First-principles data

crystal, space group, theory, result
Tc3Al, P63/mmc, r²SCAN, formation energy from the elements -0.10 eV per atom
Al1 P2 Rb1 Zn1, I4̄m2, r²SCAN, "ratio of the largest to the smallest principal lattice thermal conductivity at 300 K calculated with r2SCAN 3.0; κ_lat along the lowest-conductivity axis (T = 300 K, r²SCAN) 1.72 W/m·K; r2SCAN average phonon linewidth-to-frequency ratio at 300 K 1.9 %; max. principal κ_L (300 K, BTE, r2SCAN) 5.23 W/m·K; κ-weighted median phonon MFP (r2SCAN, BTE, 300 K) 13.2 nm; directionally averaged lattice thermal conductivity κ_l at 300 K for a monoisotopic composition (Peierls–Boltzmann equation, r2SCAN) 4.11 W/m·K"
B2 O5 Zn2, Cm, r2SCAN+rVV10, V/N 10.8 Å³/atom
Cs1 La1 Te3 Zn1, Cmcm, r2SCAN+rVV10, minimum optical phonon frequency at q = 0 22 1/cm; maximum phonon frequency ω_max at Γ (with NAC) 194 1/cm
B1 Na3 Pt2, P4/mbm, r²SCAN, V/N 26.5 Å³/atom
NaPdH, P213, r²SCAN, magnetic moment 0.00 μB per atom
La1 Rb1 S2, R3̄m, r²SCAN, formation energy from the elements -2.18 eV per atom
Al1 Zn1, P4/mmm, "r2SCAN, from the optical spectrum", plasma frequency ω_p of the free electrons 12.07 eV